compound & space group & case & method & remark & result \\
\hline
transition state of the gas-phase ligand metathesis of SnCl₄ with BBr₃ yielding SnBrCl₃ and BBr₂Cl & - & on the singlet surface & ωB97X-D3(BJ) & - & breaking Sn–Cl bond length 2.50 Å; breaking-bond Sn-Cl MBO 0.60; breaking B–Br bond length 2.08 Å; breaking-bond B-Br MBO 0.87; incipient Sn–Br bond distance 2.68 Å; Sn–Br Mayer bond order (forming bond) 0.59 \\
N2H4 adsorbed on bare bixbyite In2O3(111) & - & coverage 0.56 per nm², reacted: split into N2H2 (unbound) and 2 × H (on O), 2 N-H bonds opened & rev-vdW-DF2//r²SCAN+rVV10 & electrons probably enter the slab's conduction band, so it's sensitive to the cell and method; other products may be lower & ΔE_ads, reactive, from the gas phase (exothermic < 0) -1.26 eV \\
monoclinic HfO2 & P21/c & N on O's site next to Sc on Hf's site, charge -1, spin 1/2, on the O site with 4 Hf at a mean 2.20 Å, about C1 symmetry, nucleus: O with 2 Hf at 2.04 to 2.10 Å and 1 Sc at 2.07 Å, 2.63 Å from the atom with the most spin, mean of 2 alike & HSE06 & this charge is never the stable one & smallest-magnitude principal value of the ¹⁷O hyperfine tensor -7.80 MHz; intermediate-magnitude principal value of the ¹⁷O hyperfine tensor -7.95 MHz; ¹⁷O A-tensor eigenvalue of largest magnitude -26.7 MHz; core-polarization contribution to the ¹⁷O isotropic hyperfine coupling constant 4.92 MHz \\
the reaction NH2* + O* → NH* + OH* on Al/Cu-terminated η2-CuAl(001) (axes b < c < a) & - & - & harmonic transition-state theory on r²SCAN+rVV10//rev-vdW-DF2 & the same calculation in rev-vdW-DF2 missed its lab check on barriers & log10 of the forward rate constant in s⁻¹ at 200 °C, per site at unit coverages 3.4; log10 of the forward rate constant in s⁻¹ at 300 °C, per site at unit coverages 5.1; log10 of the forward rate constant in s⁻¹ at 400 °C, per site at unit coverages 6.2; log10 of the site-normalized backward rate constant in s⁻¹ at unit coverages, 300 °C 11.1 \\